Simulation summary

Ti10Ge3As3 [P-62m] by DFT (r2SCAN) -> bulk modulus B$_0$ 138 GPa
Ca$_2$Mg$_3$Ir$_2$Ga [Cm] by DFT (r2SCAN) -> bulk modulus B$_0$ 56 GPa
Ru$_3$Ga$_2$Ge [Cmmm] by DFT (r2SCAN) -> bulk modulus B$_0$ 228 GPa
Pd$_3$Ga$_7$ [Im-3m] by DFT (r2SCAN) -> bulk modulus B$_0$ 108 GPa
lanthanum yttriate (LaYO$_3$) [P2$_1$/m] by DFT (r2SCAN) -> bulk modulus B$_0$ 86 GPa
Li4Ba3Sb4 [Immm] by r2SCAN+rVV10 -> bulk modulus B$_0$ 35 GPa
MgHfZn$_4$ [P6/mmm] by DFT (r2SCAN) -> bulk modulus B$_0$ 83 GPa
Ca$_3$In$_2$Si$_4$ [C2/m] by DFT (r2SCAN) -> bulk modulus B$_0$ 52 GPa
V$_6$IrSb [Pm-3] by DFT (r2SCAN) -> bulk modulus B$_0$ 213 GPa
Mn$_2$Pd$_9$In [P4/mmm] by DFT (r2SCAN) -> bulk modulus B$_0$ 161 GPa
BiMnWO$_6$ [Cc] by r2SCAN+U -> bulk modulus B$_0$ 81 GPa
CrNi$_2$Pt [P4/mmm] by DFT (r2SCAN) -> bulk modulus B$_0$ 200 GPa
MgCuAgZn [F-43m] by DFT (r2SCAN) -> bulk modulus B$_0$ 94 GPa
DyCuCd [P-62m] by DFT (r2SCAN) -> bulk modulus B$_0$ 80 GPa
Sr$_3$Zn$_3$In$_2$ [Cmcm] by DFT (r2SCAN) -> bulk modulus B$_0$ 37 GPa
Sr2LaCoMnO7 [Cm] by r2SCAN+U -> bulk modulus B$_0$ 151 GPa